DFT results

Q: What does r²SCAN give for YScAl2O6 in P-3m1 (+1.2% biaxial strain in the (10-10) plane)?
A: The atomic volume is 11.2 A^3/atom.

Q: What does r2SCAN+rVV10 give for a sheet of MnOBr?
A: The magnetic moment is 1.33 μB/atom.

Q: What does DFT-LDA give for Zr2PbBaO6 in Pmm2?
A: The conduction-band effective mass is 0.65 m0.

Task: estimate the PBE+D3(BJ) result for zinc blende ZnS in F-43m (remark: doubtful: it includes the strain energy of another functional's geometry).
Answer: energy per atom referenced to the P3m1 structure -1.09 meV/atom

Task: estimate the GGA-PBEsol result for rhombohedral CsGeBr3 in R3m.
Answer: polycrystalline shear modulus in the Voigt-Reuss-Hill approximation 11.64 GPa, VRH Young's modulus 28.25 GPa, elastic constant C11 34.54 GPa, elastic constant C12 9.18 GPa and elastic constant C13 9.54 GPa

Q: What does PBE+D3(BJ) give for WSnS3Se in P3m1?
A: The atomic volume is 20.2 A^3/atom.

Task: estimate the GGA-PBE result for CuAl in P4/mmm (+2% biaxial strain in the (110) plane).
Answer: near-Fermi-level density of states (DOS, window half-width ≈ 0.2 eV) 0.337 states/eV per atom, mean magnitude of the group velocity on the Fermi surface 9.800 10⁵ m/s, energy relative to the unstrained structure 7.500 meV/atom and average in-plane stress (tensile positive) 4.182 GPa

Task: estimate the CHGNet 0.3.0 (machine-learned potential) result for α-MnSrO3 in P6_3/mmc (+2.4% uniaxial strain along [1-100]) (remark: not the ground state).
Answer: energy relative to the unstrained structure 2.632 meV/atom and uniaxial stress σ (positive in tension) 2.827 GPa